Calculated properties

Ti2TaMo (space group F-43m) by r2SCAN+rVV10 -> largest atomic magnetic moment 1.00 μ_B, magnetization 0.38 T, absolute spin polarisation at the Fermi level 30 %, magnetic energy difference ΔE = E_other − E_FM (lowest-energy other order) 49 meV per magnetic atom
LaBiFe2O6 (space group Cm) by r2SCAN -> largest atomic magnetic moment 3.74 μ_B, magnetization 0.00 T, magnetic energy difference ΔE = E_other − E_FM (lowest-energy other order) -318 meV per magnetic atom